Simulation summary

Within r²SCAN, a neutral P vacancy (site 1 of 2) in In3Ga3P2Sb4 (space group Cm) (36-atom cell) is found to have a DOS within ~0.4 eV of E$_F$ of 0.222 states/eV per atom. Within EAM (force field), the AlAu$_2$Ti$_5$ (100) surface (space group I4/mmm) (8.0 Å thin film) is found to have a surface energy of 1.17 J/m2.